{"compound": "tetragonal CsRb3Se2", "space_group": "No. 115", "system": "in the CsRb3S2 lattice", "method": "LDA", "computed energy gap [eV]": 1.71}